First-principles data

At the PET-OMAD-S (machine-learned potential) level, neutral bismuth on the platinum site in maslovite (PtBiTe) (pure-element reservoirs, 24-atom supercell) shows a defect formation energy of 2.18 eV.
At the PBEsol+D3 level, Mg3AsSb in Pm shows a calculated widest gap near the Fermi level of 0.368 eV and a calculated gap between filled and empty levels of 0.368 eV.
At the PBEsol level, In substituting for Zn (site 3 of 3) in MgZnO2 in C2 (1 in 9) shows a lattice constant a of 4.605 Å, a lattice constant b of 13.79 Å, a lattice constant c of 4.591 Å, a mean distance from the doped site to its 4 nearest neighbours of 2.100 Å and a change in volume per atom of 2.472 %.
According to vdW-DF-cx, Bi4InSbTe9 in Cm (remark: doubtful: it includes the strain energy of another functional's geometry) has an energy of formation of -0.22 eV per atom.
At the r2SCAN+D3(BJ) level, a neutral Hf vacancy (site 4 of 4) in Hf4Zr4C3N5 in P1 (32-atom cell) shows a density of states within about 0.4 eV of the Fermi level of 0.202 states/eV per atom.
At the r2SCAN+D3(BJ) level, B1 ScN shows a longitudinal speed of sound in a polycrystal of 10.16 km/s, a transverse speed of sound in a polycrystal of 6.314 km/s and an elastic Debye temperature of 925.0 K. In the lab, ScN (Fm-3m) shows a Debye temperature of 721 K.
According to PBE, CoPt2Si6 in Immm has a volume of 15.1 Å³ per atom.
According to r²SCAN, a manganese dopant on a nickel site (3-fold site) in Ni20B6Sn3 in Fm-3m (site fraction 1/20) (remark: doubtful: the moment doesn't fit the electron count, so bands are partly filled on this k-mesh) has a net spin moment of the cell of 6.413 μB and a largest spin moment on one atom of 3.436 μB.
At the PBEsol level, FeCoB(110) in Fmmm (3.6-Å-thick slab) shows a surface energy of 2.96 J/m².
At the PBE+D3 level, a sheet of InTe in P63/mmc (1-layer-thick film) shows an ionization potential of 5.42 eV.
At the r²SCAN level, Li2AgIn2 in R3m (remark: doubtful: the cell and its end members may not have kept one structure) shows an energy of mixing from Li3In2 and Ag3In2 in the R-3m structure of -42.18 meV/atom.
At the PBEsol level, ordered Zr0.5Ti0.5Si2(010) in Pmmn (7.2-Å-thick slab) (remark: doubtful) shows a density of states within about 0.2 eV of the Fermi level of 0.359 states/eV per atom.
At the rev-vdW-DF2 level, Mn2RuGe in F-43m (remark: doubtful) shows a net moment of 0.51 μB per atom.
At the r²SCAN level, LiBiO3(11-20) in R-3c (8.2-Å-thick slab) (remark: doubtful: it includes the strain energy of another functional's geometry) shows a surface energy of 1.26 J/m².
According to WC, 2H-SiC in P63mc has a shear modulus (Hill average) of 184.4 GPa, a Young's modulus (Hill average) of 431.7 GPa, a Poisson's ratio (Hill average) of 0.171, a longitudinal speed of sound in a polycrystal of 12.11 km/s, a transverse speed of sound in a polycrystal of 7.631 km/s and an elastic Debye temperature of 1141 K. In the lab, SiC (3C, F-43m) shows a Debye temperature of 1200 K (300 K). In the lab, SiC (4-layer polytype, P63mc) shows a Young's modulus of 440 GPa (ceramic, mixed 4H/6H, powder with 0.22 wt% O, 3.19 g/cm3). In the lab, SiC (6H, 15R and 3C mixture) shows a Poisson's ratio of 0.165 (ceramic, commercial pressure-densified SiC-N, mixed polytypes, ultrasonic pulse-echo). In the lab, SiC (alpha, P63mc) shows a shear modulus of 186 GPa (293 K). In the lab, SiC (phase not stated) shows a longitudinal speed of sound of 12.5 km/s (macroscopically isotropic) and a transverse speed of sound of 7.6 km/s (macroscopically isotropic).
At the HSE06@PBE level, ordered Mg0.25Cd0.75S0.5Se0.5(010) in Cm (8.4-Å-thick slab) shows a calculated smallest direct gap of 2.715 eV.